First-principles data

With DFT (r2SCAN), we obtain for Sc3Ir2Cu in P4/mmm a formation enthalpy of -0.85 eV per atom. With DFT (r2SCAN), we obtain for HgTiTeO6 in P-31c a volume per atom of 12.7 Å³/atom. With r2SCAN+U, we obtain for Cs₂CoU₃O₁₂ in R3̄m, rhombohedral a Cs 5p electron count per atom (filled states) of 5.9, an occupied Cs 5p band center relative to the valence band maximum of -6.59 eV, a Co 3d electron count per atom (filled states) of 6.8, an occupied Co 3d band center relative to the valence band maximum of -3.79 eV, a U 6d electron count per atom (filled states) of 1.7 and an occupied U 6d band center relative to the valence band maximum of -3.27 eV. Calculations on Ag₂Au₅Al in Pbam, orthorhombic with DFT (r2SCAN) yield a plasma frequency of 6.54 eV, a Fermi velocity v_F (rms) of 10.2 ×10⁵ m/s, a ρ_0 × λ of 12.3 ×10⁻¹⁶ Ω m², a ħω_p,min of 5.99 eV, a maximum plasma energy ħω_p of 7.18 eV and a product of resistivity and electron mean free path along the most favourable axis of 10.7 ×10⁻¹⁶ Ω m².